Simulation summary

r2SCAN molecular dynamics predicts that the recoil ejection of Pd from the surface of pristine palladium (111) surface (kick along the outward normal to the Pd atom, which has 9 Pd-Pd bonds to the surface and is outermost, 0.79 nm² cell at 0 K, one trajectory after a recoil of 5.729 eV) has a magnetization integrated over the atomic spheres of the Pd at 159.88 fs of 0.18 Bohr magnetons and a magnetization integrated over the atomic spheres of the Pd at 207.88 fs of 0.17 Bohr magnetons.